At the r²SCAN level, TlEuMnS3 (thallium europium manganese sulfide) (P21/m) shows a sizes of spin moments (with spin-orbit coupling, Eu) of 6.55 μB and a sizes of spin moments (with spin-orbit coupling, Mn) of 3.76 μB.
According to r²SCAN, the V-Mo-Ir compound V2MoIr (P4/mmm) has a sizes of spin moments (with spin-orbit coupling, V) of 0.54 μB, a sizes of spin moments (with spin-orbit coupling, Mo) of 0.32 μB and a net spin moment (with spin-orbit coupling) of 0.78 μB per formula unit.
At the r²SCAN level, the Ta-V-Mo compound Ta6VMo5 (Immm) shows a sizes of spin moments (with spin-orbit coupling, V) of 1.56 μB.
According to r2SCAN+U, FeMgTeO6 (P312) has a sizes of spin moments (with spin-orbit coupling, Fe) of 3.36 μB.
According to r²SCAN, the Cr-Fe-Pt compound CrFe2Pt (I-4m2) has a sizes of spin moments (with spin-orbit coupling, Cr) of 2.96 μB, a sizes of spin moments (with spin-orbit coupling, Fe) of 2.96 μB, a sizes of spin moments (with spin-orbit coupling, Pt) of 0.20 μB and a net spin moment (with spin-orbit coupling) of 2.74 μB per formula unit.
According to r2SCAN+rVV10, ReCl6 (rhenium chloride) (R-3) has a sizes of spin moments (with spin-orbit coupling, Re) of 0.63 μB and a net spin moment (with spin-orbit coupling) of 0.95 μB per formula unit.
According to r2SCAN+rVV10, RbPuSnCl6 (rubidium plutonium tin chloride) (P312) has a sizes of spin moments (with spin-orbit coupling, Pu) of 4.54 μB and a net spin moment (with spin-orbit coupling) of 4.86 μB per formula unit.
At the r²SCAN level, RbEuTe2O8 (C2/c) shows a sizes of spin moments (with spin-orbit coupling, Eu) of 5.89 μB and a net spin moment (with spin-orbit coupling) of 5.98 μB per formula unit.
According to r²SCAN, the Cr-Rh-Pt compound Cr6Rh5Pt (Immm) has a sizes of spin moments (with spin-orbit coupling, Cr) of 2.92 μB.
According to r²SCAN, Al2Pt2NiFeTi2 (P-4m2) has a sizes of spin moments (with spin-orbit coupling, Fe) of 2.14 μB.
At the r²SCAN level, MnTa3S6 (manganese tantalum sulfide) (P6322) shows a sizes of spin moments (with spin-orbit coupling, Mn) of 4.15 μB and a net spin moment (with spin-orbit coupling) of 4.39 μB per formula unit.
At the r2SCAN+U level, UTaO5 (uranium tantalum oxide) (P2221) shows a sizes of spin moments (with spin-orbit coupling, U) of 0.80 μB.
At the r2SCAN+U level, Np2ClF6 (Immm) shows a sizes of spin moments (with spin-orbit coupling, Np) of 2.90 μB and a net spin moment (with spin-orbit coupling) of 6.74 μB per formula unit.
According to r²SCAN, LuBiRu2O7 (lutetium bismuth ruthenium oxide) (Imma) has a sizes of spin moments (with spin-orbit coupling, Ru) of 1.06 μB.
At the r2SCAN+U+rVV10 level, LiV3I8 (lithium vanadium iodide) (R-3m) shows a sizes of spin moments (with spin-orbit coupling, V) of 2.53 μB and a net spin moment (with spin-orbit coupling) of 8.03 μB per formula unit.
According to r2SCAN+rVV10, KYb(C2O4)2·4H2O (C2/c) has a sizes of spin moments (with spin-orbit coupling, Yb) of 0.87 μB.
According to r²SCAN, FeYbOSe (P63mc) has a sizes of spin moments (with spin-orbit coupling, Fe) of 2.81 μB.
According to r2SCAN+U, Cu3ZnW4O16 (copper zinc tungsten oxide) (P1) has a sizes of spin moments (with spin-orbit coupling, Cu) of 0.74 μB.
At the r2SCAN+U level, Fr2CeAgCl6 (francium cerium silver chloride) (Fm-3m) shows a sizes of spin moments (with spin-orbit coupling, Ce) of 0.98 μB and a net spin moment (with spin-orbit coupling) of 0.99 μB per formula unit.
At the r²SCAN level, the U-Fe-Ni compound UFe2Ni (P4/mmm) shows a sizes of spin moments (with spin-orbit coupling, U) of 1.59 μB, a sizes of spin moments (with spin-orbit coupling, Fe) of 1.92 μB, a sizes of spin moments (with spin-orbit coupling, Ni) of 0.18 μB and a net spin moment (with spin-orbit coupling) of 1.70 μB per formula unit.
According to r2SCAN+U, Bi2FePd3O8 (bismuth iron palladium oxide) (P-1) has a sizes of spin moments (with spin-orbit coupling, Fe) of 3.93 μB and a net spin moment (with spin-orbit coupling) of 4.85 μB per formula unit.
According to r²SCAN, ScHf2TiN4 (scandium hafnium titanium nitride) (P2/m) has a sizes of spin moments (with spin-orbit coupling, Ti) of 0.33 μB.
At the r²SCAN level, Pu2CS (R-3m) shows a sizes of spin moments (with spin-orbit coupling, Pu) of 4.14 μB and a sizes of spin moments (with spin-orbit coupling, C) of 0.34 μB.
At the r²SCAN level, FeThPN (P4/nmm) shows a sizes of spin moments (with spin-orbit coupling, Fe) of 2.60 μB.